compound & space group & case & functional & result \\
\hline
Ca$_2$Ta$_2$O$_7$ (calcium pyrotantalate) & No. 12 & vanadium-for-tantalum substitution, 1 in 6 & HSE06 & cell parameter a 6.747 Å; lattice constant b 9.684 Å; length of lattice vector c 5.447 Å; average distance from the dopant site to its 4 nearest neighbors 1.711 Å; atomic volume change ΔΩ/Ω$_0$ -1.388 % \\
Nb$_2$Au & No. 69 & - & r2SCAN & cell parameter a 3.612 Å; lattice constant b 4.289 Å; length of lattice vector c 13.63 Å; theoretical density 12.04 g/cm3; nearest-neighbor distance averaged over all atoms 2.804 Å; average bond length from Nb to its 12 closest atoms 2.944 Å \\
Ge$_4$SeTe$_3$ & No. 8 & - & r2SCAN & cell parameter a 12.02 Å; lattice constant b 8.234 Å; length of lattice vector c 4.373 Å \\
La$_4$Au$_3$Ag & No. 6 & $\mathrm{Zn_{Ag}}$ defect, 1 in 4 & r2SCAN & cell parameter a 5.960 Å; lattice constant b 4.872 Å; length of lattice vector c 7.651 Å; average distance from the dopant site to its 9 nearest neighbors 3.161 Å; atomic volume change ΔΩ/Ω$_0$ -0.275 % \\
RbRuCl$_6$ & No. 166 & $\mathrm{O_{Cl}}$ defect, 1 in 24 & r2SCAN & cell parameter a 9.431 Å; length of lattice vector c 8.507 Å; average distance from the dopant site to its nearest neighbor 1.655 Å; atomic volume change ΔΩ/Ω$_0$ -0.998 % \\
Ta7Mo & C2/m & Hf substituting for Ta (next to 8 Ta), 1 in 28 & PBEsol & cell parameter a 6.556 Å; lattice constant b 13.11 Å; length of lattice vector c 3.247 Å; average distance from the dopant site to its 8 nearest neighbors 2.877 Å; atomic volume change ΔΩ/Ω$_0$ 0.537 % \\
Si$_4$CGe$_3$ & No. 115 & $\mathrm{As_{Ge}}$ defect (site 1 of 2), 1 in 12 & r2SCAN & cell parameter a 3.706 Å; length of lattice vector c 10.54 Å; average distance from the dopant site to its 4 nearest neighbors 2.380 Å; atomic volume change ΔΩ/Ω$_0$ -0.099 % \\
CdO (cadmium oxide) & No. 186 & - & r2SCAN & cell parameter a 3.608 Å; length of lattice vector c 11.57 Å \\
WPt12 & Im-3 & - & r2SCAN & cell parameter a 7.437 Å; theoretical density 20.39 g/cm3; nearest-neighbor distance averaged over all atoms 2.666 Å; shortest interatomic distance d$_{min}$ 2.666 Å \\
Sn$_8$GeSi$_7$ & No. 81 & - & r2SCAN & cell parameter a 6.018 Å; length of lattice vector c 11.99 Å \\
Hf$_4$CN & No. 109 & $\mathrm{P_{N}}$ defect, 1 in 6 & r2SCAN & cell parameter a 7.649 Å; length of lattice vector c 6.670 Å; average distance from the dopant site to its 6 nearest neighbors 2.431 Å; atomic volume change ΔΩ/Ω$_0$ 2.771 % \\
Ti$_2$Sn & No. 194 & $\mathrm{Be_{Sn}}$ defect, 1 in 12 & r2SCAN & cell parameter a 4.697 Å; length of lattice vector c 5.611 Å; average distance from the dopant site to its 11 nearest neighbors 2.817 Å; atomic volume change ΔΩ/Ω$_0$ -1.543 % \\